DFT results

We ran r²SCAN on La3Pd2Ag4 (space group C2/m) and found that its La 5d projected DOS at the Fermi level (states/eV per La atom) is 1.10, its La 4f projected DOS at the Fermi level (states/eV per La atom) is 0.11, its Pd 4d projected DOS at the Fermi level (states/eV per Pd atom) is 0.12 and its Ag 4d projected DOS at the Fermi level (states/eV per Ag atom) is 0.036.
When SrCa2Ir (space group Cmcm) is calculated with r²SCAN, the Sr 4d projected DOS at the Fermi level (states/eV per Sr atom) is 0.57, the Ca 3d projected DOS at the Fermi level (states/eV per Ca atom) is 0.34 and the Ir 5d projected DOS at the Fermi level (states/eV per Ir atom) is 0.27.
When MnIrBr6 (space group P-31m) is calculated with r²SCAN+U+rVV10, the Mn 3d projected DOS at the Fermi level (states/eV per Mn atom) is 0.28, the Ir 5d projected DOS at the Fermi level (states/eV per Ir atom) is 1.56 and the Br 4p projected DOS at the Fermi level (states/eV per Br atom) is 0.38.
When Y4Ga3Sn (space group Pmm2) is calculated with r²SCAN, the Y 4d projected DOS at the Fermi level (states/eV per Y atom) is 0.81, the Ga 4s projected DOS at the Fermi level (states/eV per Ga atom) is 0.008, the Ga 4p projected DOS at the Fermi level (states/eV per Ga atom) is 0.26, the Sn 5s projected DOS at the Fermi level (states/eV per Sn atom) is 0.008 and the Sn 5p projected DOS at the Fermi level (states/eV per Sn atom) is 0.16.